Computed values

## α-cristobalite SiO2(101) surface with 4.9 single silanol groups per nm², band of the O-H stretch of weakly hydrogen-bonded OH bonded to Si (the 2nd highest in wavenumber of 3 such; one mode per cell) at the reacting site after the step Zr-O-H* + HfCl4 → Zr-O-HfCl3* + HCl (earlier: ZrCl4 binds at O-H and loses Cl as HCl, then H2O replaces the grafted group's Cl with OH, releasing HCl (three times)), 1.6 nm² cell
PBEsol results
remark: such values missed their lab check in r2SCAN+rVV10; the product may have lower forms
harm. freq.: 3536 cm^-1